With r2SCAN+D3(BJ)+SOC, we obtain for a (11-20) slab of ZrPdAg (#194) (7.1 Å film) a vacuum work function of 3.89 eV.
Calculations on a (100)-oriented slab of Hf<sub>2</sub>IrSi<sub>2</sub> (about 8 Å thick (on the ordered crystal's own axes)) with HSE06 yield a vacuum work function of 4.37 eV.